## hexagonal ordered Mg0.75Zn0.25S in P-6m2, no. 187
GGA-PBEsol results
remark: without LO-TO splitting
highest Γ-point phonon frequency: 361 cm^-1